First-principles data

When antifluorite Na2S in Fm-3m, #225 ((001) biaxial strain, ε = +1%) is calculated with DFT (PBEsol), the longitudinal speed of sound in a polycrystal is 5.285 km/s, the transverse speed of sound in a polycrystal is 3.111 km/s and the elastic Debye temperature is 360.1 K.

We ran PET-OMAD-S (machine-learned potential) on half-Heusler TiIrSb in F-43m and found that its longitudinal speed of sound in a polycrystal is 4.762 km/s, its transverse speed of sound in a polycrystal is 2.072 km/s and its elastic Debye temperature is 260.7 K.

When elpasolite Cs2NaYF6 is calculated with PET-OMAD-S (machine-learned potential), the longitudinal speed of sound in a polycrystal is 3.701 km/s, the transverse speed of sound in a polycrystal is 2.068 km/s and the elastic Debye temperature is 260.1 K.

When zinc blende AlAs in F-43m, #216 ((110) biaxial strain, ε = +1.5%) is calculated with DFT (PBEsol), the longitudinal speed of sound in a polycrystal is 5.716 km/s, the transverse speed of sound in a polycrystal is 3.293 km/s and the elastic Debye temperature is 380.8 K. In the lab, unstrained AlAs (F-43m) shows a longitudinal speed of sound of 5.7 km/s (approximate, derived from GaAs/AlAs superlattice line frequencies with elastic model, along growth axis, Raman folded acoustic phonons). In the lab, unstrained AlAs (cubic, F-43m) shows a Debye temperature of 417 K (300 K).